First-principles data

WTa$_{2}$Se$_{2}$Te$_{4}$ (No. 156), neutral vacancy on the Ta sublattice (site 2 of 2), supercell size: 36 atoms, reference: pure elements by rev-vdW-DF2 (remark: doubtful: it includes the strain energy of another functional's geometry) => E$_{f}$ 1.63 eV
Cd2Zn5S5Se2 (R3m), neutral Zn vacancy (site 1 of 5), 42-atom cell, from the pure elements by r2SCAN+D3(BJ)-ATM => E$_{f}$ 4.50 eV
SnTiS$_{4}$ (No. 17), neutral S-on-Sn antisite, supercell size: 24 atoms, reference: pure elements by HSE06 (remark: doubtful: it includes the strain energy of another functional's geometry) => E$_{f}$ 2.10 eV
Ga$_{3}$Pt$_{4}$ScLa$_{2}$ (No. 115), neutral Pt-on-Ga antisite (8-fold site), supercell size: 30 atoms, reference: pure elements by HSE06 (remark: doubtful: it includes the strain energy of another functional's geometry) => E$_{f}$ -0.06 eV